At the r²SCAN+rVV10 level, rhombohedral GdHBrF [R-3m, no. 166] shows a computed monolayer band gap of 3.80 eV and a computed monolayer direct band gap of 3.81 eV. According to r²SCAN+rVV10, monoclinic ScTaS₄ [P2/m, no. 10] has a computed monolayer band gap of 0.42 eV and a computed energy gap of an isolated layer including spin–orbit effects of 0.41 eV. At the r²SCAN+rVV10 level, Ba8Pt3S [R-3m] shows a computed monolayer band gap of 0.00 eV. At the r²SCAN+rVV10 level, rhombohedral Sr₂RhP [R3m, no. 160] shows a computed monolayer band gap of 0.00 eV. At the r²SCAN+rVV10 level, monoclinic YCBr [C2/m, no. 12] shows a computed monolayer band gap of 0.00 eV. According to hybrid DFT (HSE06), triclinic AgS₂O₆F₂ [P-1, no. 2] has a computed monolayer band gap of 2.23 eV. According to r²SCAN+rVV10, monoclinic C₈H₁₂CuN₄O₆V₂ [P2₁/c, no. 14] has a computed monolayer band gap of 1.82 eV and a computed minimum spin-conserving direct band gap of the monolayer of 2.12 eV. At the hybrid DFT (HSE06) level, trigonal Mg₂In₂Se₅ [P-3m1, no. 164] shows a computed monolayer band gap of 1.78 eV.